DFT results

Crystal; Symmetry; Case; Theory; Result
Sr3Cr2Si3O12; Ia-3d; -; r²SCAN+U; "shear modulus G 91 GPa; Young's modulus 227 GPa"
TiFe3Co8Si4; Pm-3m; -; r²SCAN; "largest atom-resolved magnetic moment 3.11 μ_B; Js 1.31 T; magnitude of the spin polarisation of the Fermi-level density of states 98 %; ferromagnetic stabilization energy relative to the lowest competing magnetic order 127 meV per magnetic atom"
La16As2O16Te3Se2; C2/m; -; r²SCAN+rVV10; bulk elastic modulus 68 GPa
Cr3MoO6; R3; temperature: 300; Boltzmann equation in r²SCAN; "mean phonon Γ/ω at 300 K (r2SCAN BTE) 0.68 %; coherence fraction κC/(κP + κC) at 300 K from r2SCAN BTE calculations 0.68 %"